According to HSE06 on r²SCAN geometries, an In atom (with a share of the trapped electrons; neighbours O at 2.15, 2.15 and 2.22 Å; nearest metal Zn at 2.67 Å; 3.53 Å from the defect) at interstitial H (charge -1; as a hydroxyl; nearest metals Zn at 2.4 Å, In at 2.5 Å, Zn at 2.5 Å, Zn at 2.9 Å and Ga at 3.1 Å) in low-density amorphous structure of InGaZnO$_{4}$ at 4.75 grams per cubic centimetre (remark: such values missed their lab check, which had only other elements; a learned potential made the glass; metals trap two of the electrons, and in HSE06 such forms are almost never as stable as charge +1) has a ¹¹⁵In NQCC (C_Q) of -314 MHz and an asymmetry η$_{Q}$ of the quadrupole coupling tensor of 0.54.
At the DFT-r2SCAN level, an In atom (neighbours O at 2.07, 2.18, 2.19, 2.29 and 2.47 Å; H at 1.83 Å; nearest metal Zn at 2.86 Å; 1.83 Å from the defect) at interstitial H (charge -1; as H on metal; nearest metals In at 1.8 Å, Zn at 1.9 Å, In at 2.3 Å, Ga at 2.5 Å and Zn at 3.4 Å) in a-InGaZnO (In:Ga:Zn = 5:1:3) (remark: such values missed their lab check, which had only other elements; a learned potential made the glass; usually not the lowest form at this charge) shows a ¹¹⁵In NQCC (C_Q) of -288 MHz and an asymmetry η$_{Q}$ of the quadrupole coupling tensor of 0.02.
At the HSE06 on r²SCAN geometries level, an In atom (bonded to 6 O at 2.11 to 2.37 Å) in a-InGaZnO (In:Ga:Zn = 1:1:2) (quenched, defect-free, sample ID 4) (remark: such values missed their lab check, which had only other elements; a learned potential made the glass; the sign means little, as η is near 1) shows a ¹¹⁵In NQCC (C_Q) of -166 MHz.
According to DFT-r2SCAN, an In atom (bonded to 5 O; 3.48 Å from the defect) at an O vacancy holding one H (charge -1; as H on metal; the missing O was bonded to 2 In and 2 Ga; nearest metals Ga at 2.0 Å, In at 2.2 Å, In at 2.4 Å, Ga at 2.5 Å and Ga at 3.3 Å) in amorphous In-Ga oxide (In:Ga = 3:1) (remark: such values missed their lab check, which had only other elements; a learned potential made the glass; it may ionize in a larger cell; metals trap two of the electrons, and in HSE06 such forms are almost never as stable as charge +1; includes a lasting rearrangement of the glass) has a ¹¹⁵In NQCC (C_Q) of -237 MHz and an asymmetry η$_{Q}$ of the quadrupole coupling tensor of 0.71.
At the LAK on r²SCAN geometries level, an In atom (bonded to 5 O; to 6 O without the defect; 2.82 Å from the defect) at interstitial H (charge -1; as a hydroxyl; nearest metals In at 2.6 Å, In at 2.6 Å, Zn at 2.7 Å, In at 2.8 Å and In at 2.8 Å) in a-InGaZnO (In:Ga:Zn = 4:1:1) (remark: such values missed their lab check, which had only other elements; a learned potential made the glass; metals trap two of the electrons, and in HSE06 such forms are almost never as stable as charge +1) shows a ¹¹⁵In NQCC (C_Q) of -303 MHz.
At the DFT-r2SCAN level, an In atom (neighbours O at 2.14, 2.27, 2.28, 2.33 and 2.33 Å; H at 1.79 and 2.40 Å; nearest metal Ga at 3.05 Å; 1.79 Å from the defect) at an O vacancy holding two H (charge 0; as two H on metals; the missing O was bonded to 1 In, 2 Ga and 1 Zn; nearest metals Zn at 1.9 Å, Ga at 2.0 Å, In at 2.2 Å, Ga at 3.0 Å and Ga at 3.2 Å) in a-InGaZnO (In:Ga:Zn = 1:2:1) (remark: such values missed their lab check, which had only other elements; a learned potential made the glass; includes a lasting rearrangement of the glass) shows a ¹¹⁵In NQCC (C_Q) of -363 MHz and an asymmetry η$_{Q}$ of the quadrupole coupling tensor of 0.62.
At the DFT-r2SCAN level, an In atom (bonded to 6 O at 2.11 to 2.30 Å) in a-In$_{2}$O$_{3}$ (quenched, defect-free, sample ID 3) (remark: such values missed their lab check, which had only other elements; a learned potential made the glass; the sign means little, as η is near 1) shows a ¹¹⁵In NQCC (C_Q) of -163 MHz and an asymmetry η$_{Q}$ of the quadrupole coupling tensor of 0.94.
At the LAK on r²SCAN geometries level, an In atom (bonded to 5 O; to 6 O without the defect; 2.53 Å from the defect) at an O vacancy holding one H (charge +1; as H on metal; the missing O was bonded to 3 In and 1 Zn; nearest metals Zn at 2.0 Å, In at 2.2 Å, In at 2.5 Å, In at 2.5 Å and In at 3.6 Å) in a-InGaZnO (In:Ga:Zn = 3:1:2) (remark: such values missed their lab check, which had only other elements; a learned potential made the glass) shows a ¹¹⁵In NQCC (C_Q) of -227 MHz.
At the HSE06 on r²SCAN geometries level, an In atom (bonded to 5 O; to 6 O without the defect; 2.07 Å from the defect) at an O vacancy (charge 0; the missing O was bonded to 1 In, 1 Ga and 1 Zn; nearest metals Zn at 1.5 Å, Ga at 1.7 Å, In at 2.1 Å, Ga at 2.9 Å and Zn at 3.5 Å) in a-InGaZnO (In:Ga:Zn = 2:1:1) (remark: such values missed their lab check, which had only other elements; a learned potential made the glass; the sign means little, as η is near 1) shows a ¹¹⁵In NQCC (C_Q) of -207 MHz.
According to LAK on r²SCAN geometries, an In atom (neighbours O at 2.10, 2.14, 2.17, 2.19, 2.22 and 2.46 Å; nearest metal In at 3.15 Å; 2.83 Å from the defect) at interstitial H (charge +1; as a hydroxyl; nearest metals Ga at 2.5 Å, Ga at 2.6 Å, In at 2.7 Å, In at 2.8 Å and In at 2.9 Å) in amorphous indium-gallium oxide (2:1 In:Ga) (remark: such values missed their lab check, which had only other elements; a learned potential made the glass; the sign means little, as η is near 1) has a ¹¹⁵In NQCC (C_Q) of 199 MHz and an asymmetry η$_{Q}$ of the quadrupole coupling tensor of 0.96.
At the r²SCAN with semicore states level, an In atom (bonded to 5 O at 2.03 to 2.21 Å) in a-InGaZnO (In:Ga:Zn = 4:2:3) (quenched, defect-free, sample ID 5) (remark: such values missed their lab check, which had only other elements; a learned potential made the glass) shows a ¹¹⁵In NQCC (C_Q) of -223 MHz.
At the DFT-r2SCAN level, an In atom (bonded to 6 O at 2.12 to 2.29 Å) in a-InGaZnO (In:Ga:Zn = 5:1:6) (quenched, defect-free, sample ID 4) (remark: such values missed their lab check, which had only other elements; a learned potential made the glass; the sign means little, as η is near 1) shows a ¹¹⁵In NQCC (C_Q) of 101 MHz and an asymmetry η$_{Q}$ of the quadrupole coupling tensor of 0.93.